Simulation summary

A Be–Mg defect pair (Be(Al)–Mg(Al)) in wurtzite aluminium nitride (space group P6_3mc, No. 186) (charge -1, spin 1/2, about Cs symmetry, nucleus: N with 1 Be at 1.85 Å and 3 Al at 1.87 to 1.88 Å, 2.77 Å from the atom with the most spin) was studied in PBEsol on HSE06 geometries, where its isotropic ¹⁴N hyperfine coupling a equals 10.7 MHz, its axial ¹⁴N hyperfine coupling b (A∥ = a + 2b) equals 7.39 MHz, its quadrupole coupling eQVzz/h of ¹⁴N equals 1.27 MHz and its net spin on the atom (in its Voronoi cell) equals 0.149 electrons.